Computed values

## trigonal Zn2Ni3Hf (P-3m1, trigonal)
PBEsol results
elastic stiffness c33: 265.5 GPa
elastic stiffness c44: 26.64 GPa
VRH Poisson's ratio: 0.421
isotropic aggregate V_P: 4.433 km s⁻¹
isotropic aggregate V_S: 1.640 km s⁻¹
Debye temperature from elastic wave velocities: 236.9 K

## Ge2Si2C (Imm2), B substituting for Si (site 1 of 4), 1 in 20
PBEsol results
remark: doubtful: it relaxed to a cell whose proportions differ from the given one's by over 8%
near-Fermi-level density of states (DOS, window half-width ≈ 0.4 eV): 0.126 states/eV per atom

## rhombohedral TiP2S6 (R3, rhombohedral), neutral Ti vacancy defect, 36-atom supercell, referenced to the pure elements
HSE06+D3(BJ) results
remark: doubtful: it includes the strain energy of another functional's geometry
formation energy E_f: 9.42 eV

## L12 CrPt3 (Pm-3m), (311) surface, 7.0 Å film
PBEsol results
γ_surf: 2.50 J/m²

## orthorhombic La2PTe (Pmmn, orthorhombic)
HSE06 results
cell volume per atom: 30.6 A^3/atom

## trigonal SrSiV2O8 (P-3, trigonal)
HISS results
remark: doubtful
conduction-band effective mass: 3.34 m_e

## Na2TeF6 (P312)
PBEsol results
elastic stiffness c33: 27.86 GPa
elastic stiffness c44: 13.64 GPa
ω_max(Γ) of the simulation cell: 501.4 1/cm
VRH Poisson's ratio: 0.292
isotropic aggregate V_P: 3.552 km s⁻¹
isotropic aggregate V_S: 1.924 km s⁻¹

## cubic CoSeS(001) surface (P213, cubic), slab thickness = 11.1 Å
MACE-MPA-0 (machine-learned potential) results
γ_surf: 0.44 J/m²

## monoclinic In4Cu2Sr3(110) surface (C2/m, monoclinic), slab thickness = 17.2 Å
PBEsol results
remark: doubtful: the cells may differ in a second way, such as a distortion that only some of them made, so their differences needn't come from the stated change
γ_surf: 0.66 J/m²

## monoclinic PuK2Cl6(110) surface (C2/m, monoclinic), slab thickness = 5.9 Å
PBEsol results
electron affinity (EA): 5.53 eV

## HfZn8 (I4/mmm), (110) surface, 11.7 Å film
vdW-DF-C09 results
near-Fermi-level density of states (DOS, window half-width ≈ 0.2 eV): 0.389 states/eV per atom

## Zr2RhNiCu2In2 (P-4m2), neutral Ni-on-Cu antisite (site 1 of 2), 32-atom cell, from the pure elements
r²SCAN results
formation energy E_f: -0.30 eV

## tetragonal ordered MgS0.5Te0.5(110) surface (I-42d, tetragonal), slab thickness = 8.6 Å
PET-OMAD-S (machine-learned potential) results
γ_surf: 0.44 J/m²

## monoclinic ordered FeSc2Si0.5Ge1.5 (Cm, monoclinic)
r²SCAN results
near-Fermi-level density of states (DOS, window half-width ≈ 0.4 eV): 0.690 states/eV per atom
spin polarization near the Fermi level: -19.63 %
highest spin moment of any atom: 2.334 μ_B
mixing enthalpy with respect to Immm FeSc2Si2 and Immm FeSc2Ge2: 3.467 meV atom⁻¹

## gamma-Nb4N3 (I4/mmm, tetragonal), Ca dopant on a Nb site (5-fold site), 1/20 substitution
PBEsol results
near-Fermi-level density of states (DOS, window half-width ≈ 0.4 eV): 0.419 states/eV per atom

## triclinic ordered AgZnAl0.25Ga0.75Te3 (P1, triclinic)
PBEsol results
remark: doubtful: the gap is so narrow that the bands may be inverted
conduction-band effective mass: 0.05 m_e